Simulation summary

Sr3Ni2H9 [P-3m1, trigonal]
functional: r2SCAN meta-GGA
average E_des (full H2 desorption): 1.57 eV per molecule
total releasable H2 content by weight: 2.33 %

cryolite-type sodium aluminum hexahydride
functional: r2SCAN+rVV10
average E_des (full H2 desorption): 0.95 eV per molecule

KGaH4 (potassium gallium hydride) [Pnma, orthorhombic]
functional: r2SCAN meta-GGA
average E_des (full H2 desorption): 0.57 eV per molecule
total releasable H2 content by weight: 3.57 %

Cs2MgH4 [I4/mmm, tetragonal]
functional: r2SCAN meta-GGA
average E_des (full H2 desorption): 1.16 eV per molecule
total releasable H2 content by weight: 1.37 %

Rb2LiMnH6 [P-3m1]
functional: r2SCAN meta-GGA
average E_des (full H2 desorption): 0.96 eV per molecule
total releasable H2 content by weight: 2.53 %

LiMnIrH6 [F-43m, cubic]
functional: r2SCAN meta-GGA
average E_des (full H2 desorption): 0.70 eV per molecule
total releasable H2 content by weight: 2.32 %

BaAl2H8 [R-3m]
functional: r2SCAN meta-GGA
average E_des (full H2 desorption): 0.62 eV per molecule
total releasable H2 content by weight: 4.05 %

Rb3Mg2H7 [I4/mmm]
functional: r2SCAN meta-GGA
average E_des (full H2 desorption): 1.14 eV per molecule
total releasable H2 content by weight: 2.26 %

K3Mg2H7 [I4/mmm]
functional: r2SCAN meta-GGA
average E_des (full H2 desorption): 1.22 eV per molecule
total releasable H2 content by weight: 4.08 %